{"compound": "MoCl5(ads) → MoCl4(ads) + Cl(ads) on Mo(321) at an Al precoverage of 5.4 nm⁻²", "system": "periodic surface cell of 1.11 square nanometres", "method": "optB88-vdW//rev-vdW-DF2", "remark": "the same calculation in rev-vdW-DF2 missed its lab check on clean surfaces' barriers", "apparent activation barrier, referenced to the gas-phase reactant [eV]": -4.81}